Calculated properties

Bi2 Ni3 S2 (C2/m), (001) surface, outermost layer NiS₂, subsurface Bi / r2SCAN / surface energy per unit area: 0.25 J m-2
monoclinic HfO2 (P21/c), Sr on Hf's site next to Sr on Hf's site / PBE0 / pair binding energy (> 0 is attractive) for Sr_Hf′′ + Sr_Hf′′ ⇌ (Sr_Hf-Sr_Hf)′′′′: -0.69 eV
C₁₂H₈FeN₁₀ (C2/m), (100) surface, outermost layer H, subsurface H, C, C, CH, N and C, from the bulk band edges / HSE06 / E_vac − E_CBM: 1.25 eV
C₉H₉ClCuN₅ (P1̄), (011) surface, outermost layer H, subsurface half a layer of H and C, from the bulk band edges / HSE06 / valence band maximum below the vacuum level: 6.41 eV
Na₂Ni(SeO₄)₂·2H₂O (P1̄), (011̄) surface, outermost layer Na, subsurface H, from the bulk band edges / r²SCAN+U / E_vac − E_CBM: 2.33 eV
Ir1 O12 Y6 (R3̄), (101̄1) surface, outermost layer O, subsurface O and Y / r2SCAN / outward shift δz of outer O atoms with respect to mid-slab: -0.11 Å
S1 Zn1 (P3m1), point defect Cu_Zn, site 1b at 1/3 2/3 0.75 / r²SCAN with HSE06 band edges (remark: further charges may be stable) / (0/-1) CTL above the VBM: 1.20 eV / (0/-1) CTL below the CBM: 2.19 eV; vs experimental value: S1 Zn1 (phase not stated): defect level above the valence band = 1250 meV (for Cu, acceptor)
Ag3 Ba1 Sr1 (Cmcm), (021) surface, outermost layer Ag (out of BaAg), subsurface Ba (out of BaAg) and Ag / r2SCAN / outward shift δz of outer Ag atoms with respect to mid-slab: -0.13 Å